DFT results

[HSE06] AlN, beryllium–scandium complex (Be_Al–Sc_Al), charge 0, spin 1/2, about C1 symmetry, nucleus: Al with 4 N at 1.86 to 1.89 Å, 1.89 Å from the atom with the most spin: e²qQ/h of ²⁷Al = 4.26 MHz, EFG asymmetry parameter η = 0.30, Voronoi spin population of the atom = -0.001 electrons, s-orbital spin population in the atom's PAW sphere = -0.003 electrons, local p-channel spin population (PAW-sphere projection) = -0.005 electrons, N_d↑ − N_d↓ in the atom's PAW sphere = 0.004 electrons
[DD-PBE0 on HSE06 geometries] alpha-Al2O3, technetium substituting for aluminum, charge +1, spin 3/2, about C3 symmetry, nucleus: Al with 6 O at 1.85 to 1.98 Å, 3.52 Å from the atom with the most spin, mean of 3 alike: e²qQ/h of ²⁷Al = -1.61 MHz, Voronoi spin population of the atom = 0.003 electrons